monoclinic ordered Ba1.5Sr0.5CuO3 [C2] by DFT-LDA (remark: doubtful: it includes the strain energy of another functional's geometry) => ΔH_mix relative to Ba2CuO3 (Immm) and Sr2CuO3 (Immm) 18.81 meV per atom